First-principles data

Crystal  System  Method  Remark  Smallest C-Rh spacing around the C solute [angstrom]  Bader charge of solute C [e]  Voronoi volume V_V of solute C [Å³]
C segregated at the Σ9 (114)[1-10] symmetric tilt grain boundary in fcc Rh  most energetically favourable site, 1 impurity atom per 1.23 nm²  r2SCAN meta-GGA  -  1.98  -0.59  8.4
interstitial C at the coincidence interface of RhAl(110) with O-terminated α-quartz SiO2(0001)  most stable solute position, Γ = 1/1.25 atoms/nm², 10:6 interface supercell, twisted by 0°, SiO2 lattice strained 0.9% and -1.1%  r2SCAN meta-GGA  an idealized interface, with no sites tried inside the SiO2; the partner has distorted  1.79  -0.44  13.8